| Crystal | Symmetry | System | Method | Remark | Result |
|---|---|---|---|---|---|
| bare W(110) surface | - | ordered monolayer of the carboxylic acid C8H8O2 (R-COOH → RCOO* + ½ H2, R = benzyl), 4.72 molecules per nm², 2 per cell | optB88-vdW on rev-vdW-DF2 geometries | not checked against measurements; noisy by about 0.05 eV | work function of the bare surface 5.06 eV |
| alpha-quartz SiO2 | - | pair made of Sn incorporated on the Si sublattice and a Cu interstitial defect (Sn_Si–Cu_i), charge +2, spin 1/2, about C1 symmetry, nucleus: O with 2 Si at 1.65 to 1.67 Å and 1 Cu at 2.22 Å, 2.22 Å from the atom with the most spin | HSE06 | the sign means little, as η is near 1 | quadrupolar coupling constant χ of oxygen-17 -4.60 MHz; asymmetry parameter η 0.95 |
| an O vacancy near the interface of HfSiO4 on Si(001) | - | 1.2 Å into the amorphous HfSiO4 from interface 2, the lower (001) face of Si against HfSiO4, at a site bonded to 1 Hf + 1 Si, Fermi level at the VBM of Si, against O2 molecules | r²SCAN | one site in one model; not converged with the cell's size; a lower structure may be missing; not checked against measurements | E_form(q = +2) 6.74 eV |
| ZnSe | - | Se vacancy (VSe), net spin 1 μB at charge +1 and 0 μB at charge 0 | r²SCAN | one charge is never the lowest (negative U); one vibration describes it poorly; such values missed their lab check | effective vibrational energy ħΩ of the charge +1 state along the +1/0 configuration coordinate 8 meV; Huang-Rhys parameter for charge state 0, from the relaxed geometry of charge state +1 95; effective vibrational energy ħΩ of the charge 0 state along the +1/0 configuration coordinate 13 meV |
| singly coordinated O with a dangling bond, bonded to one Si, near the SiO2/Si(001) interface, interface model 3 | - | 5.3 Å into the amorphous SiO2 from interface 1, total charge 0, reaction: O-H + H′2 → O-H′ + HH′ | HISS | one path at one site in one model; the products have a lower arrangement; the same calculation in HSE06 missed its lab check | final-state energy minus the summed energies of the separate neutral passivated site and gas-phase H2 molecule 0.04 eV |
| cubic C | Fd-3m | pair made of an As substitutional and a Mg substitutional (AsC–MgC), charge 0, spin 1/2, about C3v symmetry | r2SCAN on HSE06 geometries | - | total spin population on the As atoms 0.24 electrons; total spin population on the C atoms 0.72 electrons; total spin population on the Mg atoms 0.04 electrons |
| cubic InP | F-43m | (100) cleavage, cut between atomic planes 1.48 Å apart, with P outermost on one side and In on the other | r²SCAN | - | cleavage stress σ at an opening of 1.05 Å (unrelaxed) 22.4 GPa; cleavage stress σ at an opening of 1.4 Å (unrelaxed) 14.9 GPa; cleavage stress σ at an opening of 1.9 Å (unrelaxed) 7.34 GPa; cleavage stress σ at an opening of 2.6 Å (unrelaxed) 2.75 GPa; cleavage stress σ at an opening of 3.6 Å (unrelaxed) 0.77 GPa |
| gas-phase ion-pair formation e⁻ + BMe2(dmae) → BMe2⁺ + dmae⁻ + e⁻ | - | dmae: 2-dimethylaminoethoxo | B2GP-PLYP-D3(BJ)//ωB97X-D3(BJ) | not checked against measurements | thermochemical reaction threshold ΔE(0 K) 10.12 eV |
| the reaction SiF2N(CH3)2* → SiFN(CH3)2* + F* on Si/Ti-terminated Ti5Si3(0001) | - | - | RPBE//rev-vdW-DF2 | not checked against measurements; the program warned about an electronic state | ΔE of reaction with adsorbates at infinite separation -0.63 eV |
| (101)-oriented tetragonal Bi2O2Se surface | I4/mmm | anti-ThCr2Si2-type structure, 18.6 Å slab, relaxed in the 1×1 cell, cut between atomic planes 1.10 Å apart, with Bi outermost on both sides, for the Se atom 1.06 Å below the outermost atom | r²SCAN | - | z − z_bulk (z along the outward surface normal) 0.03 Å; in-plane displacement from the bulk position 0.02 Å; net Bader charge -0.95 e; d_min(Se-Bi) 2.915 Å |
| cubic Pt | Fm-3m | Ga_Pt at the (111) CTB | RPBE on r2SCAN geometries | not checked against measurements | E_seg at the site nearest the fault plane, negative for binding 0.001 eV; segregation energy at the lowest-energy site near the fault (negative = bound) -0.009 eV |
| the aqueous oxidation of the Si-Si bond of Si(OH)3-SiH2SiH3 (a cluster model of silicon) by peracetic acid | - | 3 further explicit waters, etchant at 1 mol/L, multistep oxidation | ωB97M-V/SMD//B3LYP-D4 | this method missed its lab check; the change with temperature is unreliable | largest free energy barrier at 80 °C measured from the reactants or any preceding minimum 86.6 kJ/mol; log₁₀(k_TST/s⁻¹) per bond (80 °C, [etchant] = 1 M) 0.1 |